We ran DFT (PBEsol) on Hf9BiSi5 (C2/m) (far pair) and found that its average DOS within approximately ±0.4 eV of the Fermi level is 0.620 states/eV per atom and its E(pair) − E(isolated defects) is -0.145 eV.